compound & system & theory & remark & log₁₀ of the uptake selectivity ratio, TiN(100) over Al2O3, at 150 °C \\
\hline
uncovered TiN(100) compared with amorphous Al2O3 having an OH density of 7.2 nm⁻² & initial uptake of bis(tert-butylimido)bis(dimethylamido)molybdenum after the inhibitor butylphosphonic acid (100 Pa; a layer with a one-molecule gap in each cell wherever it stays), precursor supplied at 10 Pa & transition-state theory on r²SCAN+rVV10 (no better than guessing on published processes) & this method missed its lab check on sticking probabilities; first steps on ideal surfaces, not a film's selectivity; one patch of a glass that a learned potential made; the slab has a lower form; this approach missed its lab check on selectivity; uptake on TiN(100) may be too low & -54.0 \\